Computed values

hydroxylated MgO(111) carrying 13.1 bridging OH per square nanometre, with adsorbed MoO₂Cl₂, molecular adsorption, coverage 1.09 nm⁻² | RPBE-D3//r2SCAN+rVV10 (remark: not checked against measurements; a bond of the surface opens) | E_ads (negative for stable adsorption): -1.37 eV
amorphous ternary oxide containing gallium and zinc in a mole ratio of 1 to 5, no defects | r2SCAN with semicore states (remark: such values missed their lab check; a learned potential made the glass) | average absolute oxygen-17 quadrupole coupling constant C_Q (mean of 7 quenched samples): 3.01 MHz | ¹⁷O NMR quadrupolar coupling C_Q (mean absolute value, minimum over 7 melt-quench models): 2.86 MHz | ¹⁷O NMR quadrupolar coupling C_Q (mean absolute value, maximum over 7 melt-quench models): 3.09 MHz | 1σ configurational spread of the mean ¹⁷O quadrupole coupling magnitude C_Q among 7 quenched configurations: 0.08 MHz | mean magnitude of the ⁶⁷Zn nuclear quadrupole coupling constant C_Q, averaged over 7 quenched samples: 23.0 MHz | mean size of the quadrupole coupling C_Q of ⁶⁷Zn, lowest of 7 quenched samples: 21.9 MHz
SiO₂ (amorphous, free surface OH: 1.4 nm⁻²), etch step (*O)SiF3 + H2O(g) → *OH + SiF3(OH)(g) (H2O breaking the last Si-O back bond; once the site has reacted with 2 HF), scission of the 1.59 Å bond at the Si with starting bonds Si-F 1.56, 1.57, 1.58 Å and Si-O 1.59 Å, in-plane cell area 1.45 nm² | transition-state theory on HSE06-D3(BJ)//r2SCAN+rVV10 (remark: r2SCAN+rVV10 missed its lab check on barriers; a higher saddle may lie on the way; one patch of a glass that a learned potential made; one site of one small amorphous model; the surface is metastable, as it has a lower form) | decadic logarithm of the barrier-crossing frequency per vacant site in s⁻¹ from the gas at 1 Torr and 25 °C: -6.7 | decadic logarithm of the barrier-crossing frequency per vacant site in s⁻¹ from the gas at 1 Torr and 250 °C: -3.2 | decadic logarithm of the barrier-crossing frequency per vacant site in s⁻¹ from the gas at 1 Torr and 600 °C: -1.2 | log10(k/s⁻¹) for barrier crossing from the adsorbed state at 25 °C: -2.6 | log10(k/s⁻¹) for barrier crossing from the adsorbed state at 250 °C: 4.0 | log10(k/s⁻¹) for barrier crossing from the adsorbed state at 600 °C: 7.5
cleavage of the Si-N bond in SiF₃-N(SiH₃)₂ (a Si3N4 model cluster) by aqueous F⁻, associative pathway, 4 additional explicit waters, etchant concentration 1 mol/L | ωB97M-V/SMD//B3LYP-D4 (remark: this method missed its lab check) | ΔG‡ of TS4 (Si–N bond scission) measured from the separated reactants at 25 °C: -38.9 kJ mol⁻¹ | relative Gibbs energy of the post-reaction complex (25 °C, separated reactants as zero): -59.7 kJ mol⁻¹